Calculated properties

Crystal & Space group & Case & Functional & Remark & m$_{e}$* [m_0] \\
\hline
O$_{3}$Sc$_{2}$ & R3m, no. 160 & -1.2% uniaxial strain parallel to [11$\bar{2}$0] & PBE & doubtful & 0.88 \\
ordered ZnS$_{0.25}$Se$_{0.5}$Te$_{0.25}$ & Aem2, no. 39 & - & PBE & - & 0.10 \\
AgCs$_{2}$S$_{4}$Ta & Fddd, no. 70 & +3% uniaxial strain parallel to [100] & PBEsol & - & 2.93 \\
B$_{3}$GaN$_{3}$P & Pmm2, no. 25 & - & r2SCAN+D3(BJ) & doubtful & 0.61 \\
ordered In$_{0.5}$Sc$_{0.5}$N & P3m1, no. 156 & - & BLYP & - & 0.21 \\
OSn & Pmn2$_{1}$, no. 31 & - & r2SCAN+rVV10 & - & 0.35 \\
Pb2SbBr & P3m1 & - & PBE & - & 0.38 \\
ordered Mg$_{0.5}$Zn$_{0.5}$O & P3m1, no. 156 & -1% uniaxial strain parallel to [0001] & PBEsol & doubtful: the differences between the cells may be largely numerical noise or rounding & 0.25 \\